Ti6IrBi (Pm-3), +1.5% biaxial strain in the (001) plane, other dimensions held by r2SCAN+SOC -> DOS within ~0.2 eV of E_F 1.009 states/eV per atom